Calculated properties

Task: estimate the HSE06 with spin–orbit coupling result for p-type transport in YZnAsO in P4/nmm, #129.
Answer: thermoelectric power at 900 K and a carrier density of 1e+18 cm⁻³ 714 μV K⁻¹, thermoelectric power at 900 K and a carrier density of 1e+19 cm⁻³ 516 μV K⁻¹, thermoelectric power at 900 K and a carrier density of 1e+20 cm⁻³ 320 μV K⁻¹ and thermoelectric power at 900 K and a carrier density of 1e+21 cm⁻³ 132 μV K⁻¹

Task: estimate the HSE06 with spin–orbit coupling result for p-type transport in clausthalite (lead monoselenide).
Answer: thermoelectric power at 900 K and a carrier density of 1e+18 cm⁻³ 15 μV K⁻¹, thermoelectric power at 900 K and a carrier density of 1e+19 cm⁻³ 153 μV K⁻¹, thermoelectric power at 900 K and a carrier density of 1e+20 cm⁻³ 187 μV K⁻¹ and thermoelectric power at 900 K and a carrier density of 1e+21 cm⁻³ 118 μV K⁻¹

Q: What does HSE06 with spin–orbit coupling give for p-type transport in lead tetroxide (Pb3O4) in P42/mbc, #135?
A: The thermoelectric power at 900 K and a carrier density of 1e+18 cm⁻³ is 756 μV K⁻¹, the thermoelectric power at 900 K and a carrier density of 1e+19 cm⁻³ is 558 μV K⁻¹, the thermoelectric power at 900 K and a carrier density of 1e+20 cm⁻³ is 359 μV K⁻¹ and the thermoelectric power at 900 K and a carrier density of 1e+21 cm⁻³ is 161 μV K⁻¹.

Task: estimate the HSE06 with spin–orbit coupling result for conduction-band electrons in Ca2ScNbO6 in P21/c, #14.
Answer: thermoelectric power at 900 K and a carrier density of 1e+18 cm⁻³ -771 μV K⁻¹, thermoelectric power at 900 K and a carrier density of 1e+19 cm⁻³ -572 μV K⁻¹, thermoelectric power at 900 K and a carrier density of 1e+20 cm⁻³ -377 μV K⁻¹ and thermoelectric power at 900 K and a carrier density of 1e+21 cm⁻³ -194 μV K⁻¹

Task: estimate the r2SCAN with spin–orbit coupling result for conduction-band electrons in dicesium trisulfide (Cs2S3) in Cmc21, #36.
Answer: thermoelectric power at 900 K and a carrier density of 1e+18 cm⁻³ -628 μV K⁻¹, thermoelectric power at 900 K and a carrier density of 1e+19 cm⁻³ -430 μV K⁻¹, thermoelectric power at 900 K and a carrier density of 1e+20 cm⁻³ -238 μV K⁻¹ and thermoelectric power at 900 K and a carrier density of 1e+21 cm⁻³ -78 μV K⁻¹

Task: estimate the r2SCAN with spin–orbit coupling result for holes in CoPSe in Pbca (remark: The undoped crystal's own electrons and holes change the coefficient by 10 μV/K or more up to 10¹⁹ per cm³ at 900 K, and the second set's often at heavier doping and lower temperature too. Those values hang on the gap, and on giving electrons and holes the same relaxation time. r2SCAN usually makes a gap too narrow. HSE06 gives these bands a gap of 1.45 eV).
Answer: thermoelectric power at 900 K and a carrier density of 1e+18 cm⁻³ 206 μV K⁻¹, thermoelectric power at 900 K and a carrier density of 1e+19 cm⁻³ 483 μV K⁻¹, thermoelectric power at 900 K and a carrier density of 1e+20 cm⁻³ 316 μV K⁻¹ and thermoelectric power at 900 K and a carrier density of 1e+21 cm⁻³ 142 μV K⁻¹

Task: estimate the r2SCAN with spin–orbit coupling result for p-type transport in Ba6SnNb4O18 in R-3m, #166 (remark: The holes are so heavy that they may hop rather than move in bands, which the calculation assumes).
Answer: thermoelectric power at 900 K and a carrier density of 1e+18 cm⁻³ 830 μV K⁻¹, thermoelectric power at 900 K and a carrier density of 1e+19 cm⁻³ 632 μV K⁻¹, thermoelectric power at 900 K and a carrier density of 1e+20 cm⁻³ 433 μV K⁻¹ and thermoelectric power at 900 K and a carrier density of 1e+21 cm⁻³ 233 μV K⁻¹

Task: estimate the r2SCAN with spin–orbit coupling result for conduction-band electrons in ScSeS in P-1, #2 (remark: The undoped crystal's own electrons and holes change the coefficient by 10 μV/K or more up to 10¹⁸ per cm³ at 900 K, and the second set's often at heavier doping and lower temperature too. Those values hang on the gap, and on giving electrons and holes the same relaxation time. r2SCAN usually makes a gap too narrow. HSE06 gives these bands a gap of 1.94 eV).
Answer: thermoelectric power at 900 K and a carrier density of 1e+18 cm⁻³ -717 μV K⁻¹, thermoelectric power at 900 K and a carrier density of 1e+19 cm⁻³ -531 μV K⁻¹, thermoelectric power at 900 K and a carrier density of 1e+20 cm⁻³ -332 μV K⁻¹ and thermoelectric power at 900 K and a carrier density of 1e+21 cm⁻³ -130 μV K⁻¹